4H-silicon carbide (space group #186), Cl on the C site, 4H polytype, charge 0, spin 1/2, on the hexagonal site of C, about Cs symmetry, nucleus: C with 4 Si at 1.83 to 1.91 Å, 1.83 Å from the atom with the most spin, mean of 2 alike by HSE06 -> ¹³C isotropic hyperfine parameter a_iso 25.5 MHz, ¹³C anisotropic hyperfine parameter b (A∥ = a + 2b) 2.45 MHz, local spin population from Voronoi analysis 0.034 electrons, s-projected spin magnetization within the atom's PAW sphere 0.004 electrons, local p-channel spin population (PAW-sphere projection) 0.006 electrons
C (space group Fd-3m), O on C's site next to a vacancy of C, charge -1, spin 3/2, about Cs symmetry, nucleus: C with 4 C at 1.54 to 1.55 Å, 6.1 Å from the atom with the most spin, mean of 2 alike by r²SCAN on HSE06 geometries (remark: the ground state is unsure; in a test radical the isotropic part was over 25% off the all-electron value) -> ¹³C isotropic hyperfine parameter a_iso 11.5 MHz, ¹³C anisotropic hyperfine parameter b (A∥ = a + 2b) 1.43 MHz